First-principles data

CaZn2Al2 [I4/mmm], r2SCAN structure
functional: r²SCAN
specific Sharvin conductance, (001) plane: 0.572 ×10¹⁵ S/m²
specific Sharvin conductance, (100) plane: 0.634 ×10¹⁵ S/m²
specific Sharvin conductance, (110) plane: 0.637 ×10¹⁵ S/m²
specific Sharvin conductance, (101) plane: 0.659 ×10¹⁵ S/m²
specific Sharvin conductance, (111) plane: 0.645 ×10¹⁵ S/m²

the reaction Ni(EtCp)* + O* → Ni(cyclo[C(CHCH3)CHCHCHCH])* + OH* on Ni(111)
functional: rev-vdW-DF2
remark: this method puts whole depositions too far uphill
Δ$_r$E for separately adsorbed species: 0.15 eV